First-principles data

crystal, space group, system, functional, remark, result
C3H3N2⁻ binding to [Co(H2O)6]³⁺ in water (giving [Co(C3H4N2)(OH)(H2O)4]²⁺ + H2O), -, "ligand, in any protonation state: pyrazole", r2SCAN-D4/SMD//B3LYP-D4 with no outer waters, the same calculation in ωB97M-V/SMD missed its lab check; the method's mean absolute error on like measurements is 8.8 log units, log10 of the stability constant at 25 °C 34.3
zinc-blende SiGe, F-43m, "interstitial Ge, an ordered alloy, net spin 1 μB at charge +1 and 0 μB at charge 0, in a metastable form at charge +1", HISS, one charge is never the lowest (negative U); the same atoms are lower as another defect; this method missed its lab check, (+1/0) level relative to the valence band maximum 0.33 eV; (+1/0) level's depth below the conduction band minimum 1.02 eV
"freestanding ZrO2 membrane with (001) faces and 2 cation layers, derived from the monoclinic P21/c polymorph", -, adsorbate density 2 H2O/27 Å² on each face, r2SCAN on r2SCAN+rVV10 geometries, not checked against measurements; sensitive to the arrangement of H, unsigned vacuum potential jump ΔV_vac between opposite faces 0.00 eV
non-crystalline Ga-Zn oxide of metal composition Ga:Zn = 1:2, -, "Zn atom (bonded to 4 O; 3.71 Å from the defect) at interstitial H (charge -1; as H on metal; nearest metals Zn at 1.7 Å, Zn at 1.7 Å, Zn at 2.6 Å, Ga at 2.6 Å and Zn at 3.4 Å)", LAK on r2SCAN geometries, such values missed their lab check; a learned potential made the glass; usually not the lowest form at this charge, ⁶⁷Zn quadrupole coupling C_Q (eQV_zz/h) 22.0 MHz
pristine Ru(0001), -, "Cl atom (bonded to H, and to Ru of the surface) of intact adsorbed HCl, coverage = 0.99/nm2", RPBE ΔSCF on r2SCAN+rVV10 geometries, "at best metastable, as a reacted form is lower", "Cl 2p3/2 binding energy (referenced to the Fermi level, calibrated to one measured line) 200.43 eV"
"breaking of the Mo-O bond in a cluster model of MoO3, MoO2(OH)-OMoO2OH, on reaction with HCl in the aqueous phase", -, "+3 explicit H2O, [preassociated etchant] = 1 M, direct path, no adduct, not the lowest found", ωB97M-V/C-PCM//B3LYP-D4, "this method missed its lab check; the metal has fewer neighbors than in many solids, so may react far more easily than its film; the metal may hold too few waters; ωB97M-V's barriers on metals are below measured ones; forms with a further bridge, which can be much lower, were left out", Gibbs energy of activation at 25 °C taken as the largest increase from the reactants or any preceding minimum 131.4 kJ mol⁻¹
cleavage of the B–O bond in the borosilicate glass model cluster BF2-OSi(OH)3 by aqueous HF, -, "3 extra explicit H2O, [etchant] = 1 M, associative pathway", ωB97M-V/C-PCM//B3LYP-D4, this method missed its lab check, Gibbs free energy of association of the separated reactants into the reactant complex at 25 °C 14.2 kJ mol⁻¹; Gibbs free energy of the intermediate (adduct) relative to the separated reactants at 25 °C -37.7 kJ mol⁻¹; Gibbs free energy change from the separated reactants to the product complex at 25 °C -28.1 kJ mol⁻¹
NiTaB, Cmcm, "DFT-r2SCAN optimised structure, c0 < a0 < b0", r2SCAN + Boltzmann transport with a constant mean free path, "this method missed its lab check; the bands' parts of the mean Hall coefficient nearly cancel, so unequal scattering could change even its sign; so anisotropic that a polycrystal's value can lie far from the mean", Hall carrier density at 295 K from the absolute value of the average Hall coefficient 4.78 ×10²² cm⁻³; Hall mobility at 295 K divided by the mean free path in nm 0.791 cm² V⁻¹ s⁻¹
"breaking of the Sc-O bond in a cluster model of Sc2O3, ScF2(H2O)-OSc(OH)2(H2O), on reaction with HF in the aqueous phase", -, "3 extra explicit H2O, [etchant] = 1 M, incoming ligand coordinates to the metal first", PBE0-D3(BJ)/SMD//B3LYP-D4, "this method missed its lab check; rough, as its top isn't a saddle; the metal has fewer neighbors than in many solids, so may react far more easily than its film; the metal may hold too few waters; ωB97M-V's barriers on metals are below measured ones; forms with a further bridge, which can be much lower, were left out", Gibbs energy of activation at 25 °C taken as the largest increase from the reactants or any preceding minimum 40.6 kJ mol⁻¹; base-10 logarithm of the per-bond Eyring rate in s⁻¹ at 25 °C and an etchant concentration of 1 mol L⁻¹ 5.7
reaction MoO2Cl2(g) + 3/2 HCHO(g) → Mo(s) + 3/2 CO2(g) + 2 HCl(g) + 1/2 H2O(g), -, -, ωB97M-V with measured sublimation enthalpies, this method missed its lab check, ΔH_rxn(298 K) -1.79 eV
clean GaAs(110) surface with an adsorbed Al_3 cluster, -, adsorbed without reacting with the surface, PBEsol, the same calculation in r2SCAN+rVV10 missed its lab check; may include a change of the surface itself; an atom lies within the surface; the flat form isn't level, energy of the heaped or upright form less the flat-lying form 0.55 eV
fcc Ni, -, "substitutional Ru dopant adjacent to a monovacancy, at the lowest point of the migration energy curve", PBEsol, -, "site-projected magnetic moment at the solute, μ_solute 0.7 Bohr magnetons; ΔM_tot (defective minus pristine cell) 0.2 Bohr magnetons"